AlCo$_2$Ta$_2$Sb [I$\bar{4}$2d, no. 122], (110) surface, 4.1 Å thick film; HSE (remark: doubtful: it includes the strain energy of another functional's geometry); surface energy per unit area 2.4 J m⁻²